## wurtzite CdS (space group P63mc, no. 186), Fe-for-Cd substitution
HSE06 results
remark: this method missed its lab check on levels
luminescence band width at 300 K for capture of an electron by the defect with charge +1: 0.35 eV

## Si2ON2 (space group Cmc21, no. 36), Pd-for-Si substitution
DD-RSH-CAM results
emission FWHM at 300 K for hole capture in charge state -2: 0.72 eV